{"compound": "nickel manganite (NiMn2O4)", "space_group": "No. 43", "method": "r²SCAN+U shifted to the HSE06 gap", "n_∞": 2.17, "electronic part of the relative permittivity (ε_el)": 4.72, "real part of the complex refractive index at 589 nm": 2.27, "optical anisotropy Δn in the long-wavelength limit": 0.271, "birefringence at a wavelength of 589 nm": 0.286, "Abbe number (ν_d)": 14}
{"compound": "La2TiIr3P4", "space_group": "No. 115", "system": "Ir-193 Mossbauer data", "method": "DFT-r2SCAN", "average Mössbauer isomer shift (IS) referenced to iridium metal [mm/s]": 0.09}
{"compound": "Pu2Cl2F3", "space_group": "No. 12", "method": "DFT-r2SCAN", "density of states effective mass for electrons [m_0]": 21, "conduction band effective density of states N_c at 300 K [per cm³]": 2.5e+21, "splitting between the lowest CB and the next like-spin CB [eV]": 0.00, "hole effective mass [m_0]": 21, "density of states effective mass of holes [m_0]": 18, "effective density of states in the valence band at 300 K [per cm³]": 2e+21}
{"compound": "Ba2MgZrSe5", "space_group": "Cmc21", "method": "r²SCAN+rVV10", "theoretical band gap [eV]": 1.03}